When FeVS2Se2 (space group P-6m2) is calculated with r2SCAN+rVV10, the total magnetic moment per atom is 0.4 Bohr magnetons per atom.

When CoRh (space group P$\bar{3}$m1) (-1% uniaxial strain along [11-20]) is calculated with PBE, the total magnetic moment per atom is 0.0 Bohr magnetons per atom.

We ran r²SCAN on Al$_2$CoPt (space group Fm$\bar{3}$m) and found that its total magnetic moment per atom is 0.3 Bohr magnetons per atom.

When Mn$_6$Sr$_2$BaO$_{12}$ (space group P3) is calculated with r²SCAN, the total magnetic moment per atom is 1.1 Bohr magnetons per atom.

We ran PBEsol on Fe$_4$RbCsAs$_4$ (space group Cmmm) (-1.2% biaxial strain in the (100) plane) and found that its total magnetic moment per atom is 0.3 Bohr magnetons per atom.

We ran r²SCAN on BaCaV2O6 (space group Cmcm) and found that its total magnetic moment per atom is 0.0 Bohr magnetons per atom.

We ran HSE03 on a two-dimensional (2D) nanosheet of SnCrTe$_3$ and found that its total magnetic moment per atom is 0.6 Bohr magnetons per atom.

When GdPd2Ge (space group Pnma, No. 62) is calculated with PBE+U, the total magnetic moment per atom is 1.8 Bohr magnetons per atom.